HfRhCuAl (space group F-43m), (110) surface, 8.8 Å film; optPBE-vdW; work function 4.23 eV
CaTiO3 (space group R-3), neutral O interstitial, 40-atom cell, from the pure elements; MACE-MPA-0 (machine-learned potential); formation energy 1.08 eV
FeSr2BaO5, (010)-oriented film, approximately 12 Å thick, indexed in the unit cell of the ordered structure; PBEsol; largest spin moment on one atom 3.412 μB
AlPt4Sc2Ge (space group Amm2, No. 38); HSE06; density of states within about 0.4 eV of the Fermi level 0.226 states/eV per atom
Ge (germanium) (space group P4_32_12, No. 96), Nb on a lattice site (Nb_{Ge}) (site 2 of 2), 1/24 substitution; r²SCAN; calculated gap between filled and empty levels 0.000 eV
TaHfC2 (space group P4/nmm, No. 129), (100) facet, 6.4 Å thick film; PBEsol; surface energy 3.72 J/m²
Al2RhRu (space group Fm-3m, No. 225); r²SCAN; density of states within about 0.2 eV of the Fermi level 0.260 states/eV per atom; mean Fermi velocity 8.925 10⁵ m/s
MnCaAsH (space group P4/nmm, No. 129), (100) facet, 5.7 Å thick film; LDA (remark: doubtful: it includes the strain energy of another functional's geometry); surface energy 1.42 J/m²
WK3S4 (space group I-43m, No. 217), (001) facet, 11.4 Å thick film; r²SCAN (remark: doubtful); density of states within about 0.2 eV of the Fermi level 0.779 states/eV per atom
CoU (space group I2_13, No. 199), Ni replacing Co (Ni_{Co}), 1/16 substitution; MACE-MPA-0+D3(BJ) (machine-learned potential); substitution energy 0.20 eV
Al3Co2 (space group I4/mmm, No. 139), Zn replacing Co (Zn_{Co}), 1/10 substitution; r²SCAN; lattice constant a 2.962 Å; lattice constant c 14.18 Å; mean distance from the doped site to its 8 nearest neighbours 2.571 Å; change in volume per atom 2.165 %
Cd5HgS3Se3 (space group P3m1), neutral Cd-on-Hg antisite, 48-atom cell, from the pure elements; r²SCAN; formation energy -1.05 eV